{"compound": "ordered Cd₀.₅Zn₀.₅In₂O₄", "space_group": "F4̄3m, no. 216", "method": "PBE+D3", "remark": "doubtful", "hole mass (harmonic mean over directions) [m_e]": 4.044}